LDA gives Hf3PbO (Cmcm) (remark: doubtful: it includes the strain energy of another functional's geometry) an energy of formation of -1.17 eV/atom.

PET-MAD-S 1.6 (machine-learned potential) gives VHfCN (R3m, no. 160) an energy of formation of -1.22 eV/atom.

TM gives Na2AlGaSSe3 (P1, no. 1) (remark: doubtful: it includes the strain energy of another functional's geometry) an energy of formation of -0.99 eV/atom.

PET-MAD-S 1.6 (machine-learned potential) predicts that Cu4Al3 (R3, no. 146) has an energy of formation of -0.13 eV/atom.

GGA-PBEsol gives V2PdNi3 (P4/mmm, no. 123) an energy of formation of -0.14 eV/atom.

r2SCAN+D3(BJ) gives C3Te2 (Cmce, no. 64) an energy of formation of 1.05 eV/atom.

r²SCAN predicts that CoPtCu3Al3 (P4mm, no. 99) has an energy of formation of -0.34 eV/atom.

HSE gives Zr3NbMg2C2 (P3m1, no. 156) an energy of formation of -0.51 eV/atom.

WC gives TaPd6Al (P4/mmm) (remark: doubtful: it includes the strain energy of another functional's geometry) an energy of formation of -0.62 eV/atom.

LDA predicts that Ge4SSe3 (P4/mmm) (remark: doubtful: it includes the strain energy of another functional's geometry) has an energy of formation of -0.27 eV/atom.

GGA-PBEsol gives TiCrPd4 (C2/m) (remark: not the ground state) an energy of formation of -0.34 eV/atom.

GGA-PBEsol predicts that BaCu2O3 (Cmmm, no. 65) has an energy of formation of -1.29 eV/atom.

rSCAN gives NiPt3 (P4/mmm, no. 123) (remark: not the ground state; doubtful) an energy of formation of -0.09 eV/atom.

BEEF-vdW gives In2SnC (P63/mmc) an energy of formation of 0.67 eV/atom.

r²SCAN gives W3In (P4/mmm) an energy of formation of 0.46 eV/atom.

MACE-MPA-0 (machine-learned potential) predicts that SnGe4SSe4 (R3m, no. 160) (remark: doubtful: it includes the strain energy of another functional's geometry) has an energy of formation of -0.25 eV/atom.